DFT results

Within DFT-PBEsol, orthorhombic Cd₃GeS₃Te (space group Amm2, orthorhombic) (in the Cd₃SnS₃Te lattice) is found to have a reflectance at 589 nm of 40.08 %, a refractive index at 589 nm of 3.996, an extinction coefficient at 589 nm of 1.311, a refractive index at 193 nm of 1.287 and an extinction coefficient at 193 nm of 1.607.

cubic WHfO₄ (space group P2₁3, cubic) was studied in r2SCAN+rVV10, where its theoretical band gap equals 0.00 eV.

orthorhombic Cu₃Co₅ (space group Pmm2, orthorhombic) was studied in DFT-PBEsol, where its magnetic moment equals 0.99 μB/atom.

Within MACE-MPA-0 (machine-learned potential), Sr2Ni2SnSi3 (space group Cm) is found to have a volume of 20.1 Å³/atom.